Task: estimate the rVV10 result for FeC2N2Se2 (C2/m) (remark: not the ground state).
Answer: magnetization M 0.6 μB/atom

Q: What does LDA give for NiAs-type niobium monosulfide?
A: The DOS within ~0.2 eV of EF is 0.639 states/eV per atom and the Fermi-surface average of vF is 5.492 10⁵ m/s.

Q: What does PBEsol give for monoclinic Sn₅Si₇ (Cm) (at 1.5 GPa)?
A: The longest Si–neighbour distance in the first coordination sphere is 2.613 Å and the volume change is -2.663 %.

Q: What does PET-MAD-S 1.6 (machine-learned potential) give for monoclinic PbZn₃S₂Se₂ (Pm)?
A: The formation energy is -0.8 eV per atom.